Computed values

formula & symmetry & method & formation energy [eV/atom] & experiment \\
\hline
Sc$_{2}$(CH$_{2}$O$_{2}$N)(OCN)(OH)$_{3}$F & P1 & HSE06 & -1.70 & - \\
V2MoRe & Fm-3m & r²SCAN & -0.33 & - \\
C$_{3}$Cl$_{2}$Nb$_{4}$ & P$\bar{3}$m1 & r2SCAN+D4 & -0.97 & - \\
Al$_{3}$Bi$_{4}$InK$_{2}$Na$_{2}$Sb$_{12}$ & Pm & r2SCAN+rVV10 & -0.25 & - \\
cadmium zinc sulfide Cd$_{4}$ZnS$_{5}$ & I$\bar{4}$ & r2SCAN+rVV10 & -0.82 & - \\
yttrium bismuth zirconium oxide YBiZrO$_{5}$ & R3m & r2SCAN+rVV10 & -3.00 & - \\
NaThSb2 & Pbcm & optB86b-vdW & -0.55 & - \\
magnesium hafnium nitride MgHfN$_{2}$ & R$\bar{3}$m & r2SCAN+rVV10 & -1.75 & - \\
ullmannite-type BiIrTe & - & r2SCAN+rVV10 & -0.30 & - \\
mercury phosphide HgP$_{2}$ & I4$_{1}$22 & r2SCAN+rVV10 & 0.02 & - \\
zero-dimensional perovskite Br$_{6}$Cs$_{4}$Sn & - & r²SCAN & -1.74 & - \\
K2BaAs6 & Pa-3 & HSE06 & -0.44 & - \\
barium strontium hydride BaSr$_{2}$H$_{6}$ & P$\bar{3}$m1 & HSE06+D3 & -0.62 & - \\
Ag2HgZn2 & I4/mmm & r2SCAN+rVV10 & 0.03 & - \\
potassium copper aluminum telluride K$_{2}$CuAl$_{3}$Te$_{6}$ & C2/c & r²SCAN & -0.79 & - \\
ErTi$_{2}$Pt$_{9}$ intermetallic & P4/mmm & r²SCAN & -1.01 & - \\
barium copper oxide BaCu$_{2}$O$_{4}$ & Fmmm & HSE06 & -1.23 & - \\
Cu$_{3}$HfNaO$_{6}$Ti & P6$_{3}$22 & r²SCAN & -2.20 & - \\
BaAl4C2N2 & P42/m & HSEsol & -0.73 & - \\
thallium gallium aluminum arsenide TlGaAl$_{2}$As$_{4}$ & P$\bar{4}$2$_{1}$m & r2SCAN+rVV10 & -0.33 & - \\
Sb$_{3}$Te$_{5}$Y$_{4}$ & P$\bar{4}$m2 & r2SCAN+rVV10 & -1.33 & - \\
Ba6ThO8 & Fm-3m & r²SCAN & -3.02 & - \\
AgGeS$_{3}$Sb & P2$_{1}$/c & r²SCAN & -0.23 & - \\
TiSnO4 & P-421m & HSE06 & -2.40 & - \\
CdSn2I6 & C2/m & r2SCAN+rVV10 & -0.58 & - \\
CaV$_{2}$O$_{6}$ (calcium metavanadate) & C2/m & r2SCAN+U & -2.69 & formation enthalpy = -2329.3 kJ/mol (single crystal, 298 K) \\
Pd$_{2}$Pt intermetallic & Immm & optB86b-vdW & -0.02 & - \\
TiW$_{5}$Ru$_{3}$Sn intermetallic & P4/nmm & r²SCAN & -0.17 & - \\
Ca2ZnAs2 & Pm & r2SCAN+rVV10 & -1.14 & - \\
CaTi4N5 & R-3m & r²SCAN & -1.81 & - \\
elpasolite CoF$_{6}$K$_{2}$Na & - & r2SCAN+rVV10 & -2.85 & - \\
Sr8MnGe & P63/mmc & r²SCAN & -0.16 & - \\